First-principles data

α-Al4C4Si was studied in DD-r2SCANH, where its excess of the least direct gap over the band gap by DD-r2SCANH equals 0.72 eV.
Ga2Al4O9 in P-3c1 was studied in DD-r2SCANH with spin-orbit coupling, where its excess of the least direct gap over the band gap by DD-r2SCANH equals 0.06 eV.
GaLiO8TeW in No. 3 was studied in DD-r2SCANH with spin-orbit coupling, where its excess of the least direct gap over the band gap by DD-r2SCANH equals 0.00 eV.
AlF4In in No. 9 was studied in DD-r2SCANH with spin-orbit coupling, where its excess of the least direct gap over the band gap by DD-r2SCANH equals 0.55 eV.
Ag3S4Ta in No. 215 was studied in DD-r2SCANH with spin-orbit coupling, where its excess of the least direct gap over the band gap by DD-r2SCANH equals 0.57 eV.
BeTe4Zn3 in No. 156 was studied in DD-r2SCANH with spin-orbit coupling, where its excess of the least direct gap over the band gap by DD-r2SCANH equals 0.05 eV.
Ag2ZnSiS4 in I-4 was studied in DD-r2SCANH with spin-orbit coupling, where its excess of the least direct gap over the band gap by DD-r2SCANH equals 0.16 eV.
elpasolite F6GaNaRb2 was studied in DD-r2SCANH with spin-orbit coupling, where its excess of the least direct gap over the band gap by DD-r2SCANH equals 0.00 eV.
inverse spinel Mg2O4Ti in No. 74 was studied in DD-r2SCANH, where its excess of the least direct gap over the band gap by DD-r2SCANH equals 0.04 eV.